DFT results

In4HgSe3 (Pmn21), neutral Hg on the In site (site 1 of 3), 32 atoms/cell
functional: GGA-PBEsol
density of states within about 0.4 eV of the Fermi energy: 0.284 states/eV per atom

Cu2CoSnSe4 (I-42m), Pb substituting for Cu, 1 in 8
functional: r2SCAN+rVV10
substitutional energy: 1.1 eV

ordered Hf0.5Ti1.5Cu (1 1 0) surface (P4mm), d_slab = 6.3 Å
functional: HSE
E_vac − E_F: 3.9 eV

L21 NbCo2Al
functional: r²SCAN
remark: doubtful
spin polarisation of the electronic states near the Fermi level: 91.31 %

BaSrPdAg3Ga4 (I212121)
functional: r²SCAN
theoretical band gap E_g: 0.0 eV

ordered HfS1.5Te0.5, neutral vacant S site (site 1 of 3) in a sheet, 36 atoms/cell
functional: optB88-vdW
remark: doubtful
E_vac − E_F: 4.8 eV

La3Al2Ga2 (Immm)
functional: r²SCAN
mass density: 5.308 g/cm^3
mean NN distance: 2.851 Å
unit cell dimension a: 4.325 Å
lattice parameter b: 4.560 Å
unit-cell parameter c: 19.36 Å
mean Ga–neighbor distance (2 nearest neighbors): 2.524 Å

Ga2Te4Se (C2/m)
functional: HSE06+D3(BJ)
average volume per atom: 28 Å³/atom

Mn3ReO6 (P21/c), (010) surface, 10.5 Å film
functional: TASK
remark: not the ground state; doubtful: the cells may be in different spin or electronic states, so their differences needn't come from the stated change
net spin moment: 1.3 μB/atom

CaPdAu (C2/m), neutral vacant Pd site, vs. pure elements, 36 atoms/cell
functional: PET-MAD-S 1.6 (machine-learned potential)
E_form: 1.7 eV

K2HgSnSe4 (1 0 0) surface (I-42m), d_slab = 12.0 Å
functional: LAK
theoretical band gap E_g: 2.3 eV
lab value: bulk K2HgSnSe4 (tetragonal): band gap = 2.01 eV

Ag2Cu2Cd2SnGeSe8 (C2)
functional: GGA-PBEsol
average volume per atom: 25 Å³/atom